A gain peak (mostly the antisymmetric deformation of CH3 bonded to Ru and Si) in the infrared difference spectrum (after less before, reacting groups only, field normal to the surface, 20 cm-1 line width) of the step SiHMe3 → SiMe3* + H* on Ru(0001) with no preadsorbed species (simulation cell of 1.0 nm²) was studied in r2SCAN+rVV10 (remark: not checked against measurements; the product may have lower forms), where its infrared intensity gained (per cell, as that of one line of the same height) equals 1.8 km/mol.